| Crystal | Symmetry | Method | Remark | Mean atomic volume [Å³ per atom] |
|---|---|---|---|---|
| HfZrS2Se2 | Pm | PBE+D3(BJ) | - | 23.0 |
| orthorhombic TiCoCuAl | Pmm2 | EAM (force field) | doubtful: it relaxed to a cell whose proportions differ from the given one's by over 8% | 14.3 |